{"formula": "hexagonal GaSr3N3", "sg": "No. 176", "xc": "hybrid DFT (HSE06)", "calculated Eg [eV]": 1.43}